DFT results

When the gas-phase dissociative electron attachment e⁻ + TiF4(PMe3) → TiF4⁻ + PMe3 is calculated with ωB97M-V//ωB97X-D3(BJ) (remark: not checked against measurements), the thermochemical threshold energy at 0 K is -1.12 eV.
When the gas-phase dissociative electron attachment e⁻ + Ta(OMe)3 → Ta(OMe)2 + OCH3⁻ is calculated with B2GP-PLYP-D3(BJ)//ωB97X-D3(BJ) (remark: not checked against measurements; a ground state's spin is unsure), the thermochemical threshold energy at 0 K is 3.37 eV.
When the gas-phase dissociative electron attachment e⁻ + TiF4(OH2) → TiF3(OH2) + F⁻ is calculated with r²SCAN-D4//ωB97X-D3(BJ) (remark: not checked against measurements), the thermochemical threshold energy at 0 K is 2.61 eV.
When the gas-phase dissociative ionization e⁻ + GaH2(OSiMe3) → GaH2 + OSiMe3⁺ (rearranged) + 2 e⁻ is calculated with PBE0-D3(BJ)//ωB97X-D3(BJ) (remark: not checked against measurements), the thermochemical threshold energy at 0 K is 10.61 eV.